DFT results

formula; case; theory; remark; Ge–H interatomic distance, q = 0 [Å]; harmonic Ge-H bond-stretching frequency, q = 0 [cm^-1]; anharmonic Ge-H stretch wavenumber, charge state 0 [cm^-1]; harmonic Ge–deuterium stretch wavenumber, q = 0 [cm^-1]; anharmonic Ge–D stretching-mode wavenumber (q = 0) [cm^-1]
Ge dangling bond backed by Si_2Ge, with added H, in the interface region of SiO2 on a strain-relaxed Si0.5Ge0.5(001) substrate; 0.6 Å into the Si0.5Ge0.5 from interface 2; r2SCAN; "one site in one model; this method missed its lab check"; 1.522; 2149; 2084; 1531; 1497